At the LAK level, a neutral tin vacancy defect in orthorhombic Pb$_3$SnSSe$_3$ [Amm2, orthorhombic] (32-atom host supercell, chemical potentials taken from the elemental phases) (remark: doubtful: it includes the strain energy of another functional's geometry) shows a formation energy of 0.84 eV. At the r2SCAN level, monoclinic YLuW$_2$N$_6$ (yttrium lutetium tungsten nitride) [C2/c, monoclinic] shows an E$_f$ of -1.22 eV atom⁻¹. At the r2SCAN+SOC level, tetragonal Ca-Ag-Zn compound Ca$_3$Ag$_2$Zn(101) surface [P4/mmm, tetragonal] (thickness t = 6.9 Å) shows a workfunction of 3.09 eV. At the PBEsol level, orthorhombic Mg-Sc-Co-Ni compound Mg$_4$Sc$_4$CoNi [Cmmm, orthorhombic] shows an E$_f$ of -0.21 eV atom⁻¹. At the PBEsol level, orthorhombic perovskite lanthanum yttriate(001) surface (thickness t = 5.8 Å) shows a surface energy per unit area of 1.17 J m⁻². At the HSE06 level, a neutral O interstitial in MgZnIn4O8 [R3m] (28-atom cell) shows a computed largest eigenvalue gap in the neighborhood of the Fermi level of 2.049 eV and a computed occupied-unoccupied gap of 2.049 eV. At the HSE06 level, monoclinic Ca$_2$FeN$_2$ (calcium iron nitride) [C2/m, monoclinic] (remark: not the ground state) shows a highest spin moment of any atom of 1.943 μB. According to HSE06, rhombohedral Mg-La-Pd compound MgLaPd$_2$ [R-3m, rhombohedral] has a density of states N(E) averaged over approximately E$_F$ ± 0.2 eV of 0.378 states/eV per atom and an average Fermi velocity of 6.304 10⁵ m/s. At the LDA level, a neutral silicon interstitial in trigonal Sc$_3$Si$_5$ (scandium silicide) [P31m, trigonal] (24-atom cell, Sc-rich growth conditions) (remark: doubtful: it includes the strain energy of another functional's geometry) shows a formation energy of 2.48 eV. According to PBEsol, a phosphorus-on-sulfur substitution (site 1 of 2) in triclinic Cd$_2$SSe [P-1, triclinic] (substitution level 1/9) has an a-axis lattice constant of 3.894 Å, a lattice constant b of 7.826 Å, a c lattice constant of 8.742 Å, a doped-site bond distance d$_{avg}$, averaged over the 6 nearest neighbours of 2.685 Å and a lattice volume change on a per-atom basis of 0.244 %. According to r2SCAN, a neutral boron vacancy defect in tetragonal InGaB$_2$N$_4$ [I-42m, tetragonal] (32-atom host supercell, chemical potentials taken from the elemental phases) has a formation energy of 6.08 eV. According to PBEsol, the (010) surface of CdZn4S2Te3 [Cm] (8.3 Å film) has an ionisation energy of 5.54 eV.